Simulation summary

orthorhombic TaNb2 [Cmmm] was studied in DFT-r2SCAN, where its formation energy equals 0.00 eV per atom.

orthorhombic V2Ru [Cmcm] was studied in MACE-MPA-0 (machine-learned potential), where its formation energy equals -0.31 eV per atom.

Within DFT-r2SCAN, rhombohedral Ba4HfRu3O12 [R-3m] is found to have a formation energy of -2.51 eV per atom.

Within PET-OMAD-S (machine-learned potential), monoclinic Hf3TaPt4Si4 [Pm] is found to have a formation energy of -1.07 eV per atom.

Within DFT-r2SCAN, Ca2PdPtIn12 [I4/mmm] is found to have a formation energy of -0.39 eV per atom.

A sheet of Ge2SnF8 [C2/m] (1 layer) was studied in rVV10, where its formation energy equals -2.31 eV per atom.

Within vdW-DF-cx, trigonal ScBN2 [P3m1] (remark: doubtful: it includes the strain energy of another functional's geometry) is found to have a formation energy of -1.07 eV per atom.

orthorhombic AgAl3AsPTe2 [I212121] was studied in DFT-r2SCAN, where its formation energy equals -0.52 eV per atom.

Within SOGGA, orthorhombic La8IrRuZn6 [Cmmm] (remark: doubtful: it includes the strain energy of another functional's geometry) is found to have a formation energy of -0.24 eV per atom.

Within DFT-r2SCAN, CuAgBiO4 [P-1] (remark: doubtful) is found to have a formation energy of -0.74 eV per atom.

Within r2SCAN+SOC, ZrCu2Si2 [I4/mmm] (remark: doubtful: it includes the strain energy of another functional's geometry) is found to have a formation energy of -0.50 eV per atom.

Within SCAN+rVV10, monoclinic BaAg3Sb2 [C2/m] (remark: doubtful: it includes the strain energy of another functional's geometry) is found to have a formation energy of -0.45 eV per atom.

monoclinic Cd2Hg2S3Se [Pm] was studied in DFT-r2SCAN, where its formation energy equals -0.49 eV per atom.

monoclinic Ga2Te4S [C2/m] was studied in HSE06+D3(BJ) (remark: doubtful: it includes the strain energy of another functional's geometry), where its formation energy equals -0.17 eV per atom.

Within r2SCAN+D3(BJ), rhombohedral Zn3AlGa4 [R-3m] (remark: doubtful: it includes the strain energy of another functional's geometry) is found to have a formation energy of 0.09 eV per atom.

Within DFT-r2SCAN, BaSrPt2Pb6 [Amm2] is found to have a formation energy of -0.53 eV per atom.

Within DFT-r2SCAN, tetragonal SrPt2Zn4 [P42/mnm] is found to have a formation energy of -0.63 eV per atom.

Within MS-PBEl, orthorhombic HfZrTi6Ge4 [Amm2] is found to have a formation energy of -0.67 eV per atom.

Within MACE-MPA-0 (machine-learned potential), Zr6ON [P312] is found to have a formation energy of -1.17 eV per atom.

monoclinic Ge3SnPb4 [Cm] was studied in DFT-PBEsol, where its formation energy equals 0.24 eV per atom.

cubic NaLi3Ca4Tl4Sn4 [P-43m] was studied in DFT-HSE06, where its formation energy equals -0.41 eV per atom.

tetragonal Nb2MoZn [P4/mmm] was studied in DFT-PBEsol, where its formation energy equals -0.07 eV per atom.

monoclinic SrAgVTe3 [P21/m] was studied in MACE-MPA-0 (machine-learned potential), where its formation energy equals -0.71 eV per atom.

Within DFT-PBEsol, trigonal SrMgAu2Ga2 [P-3m1] is found to have a formation energy of -0.61 eV per atom.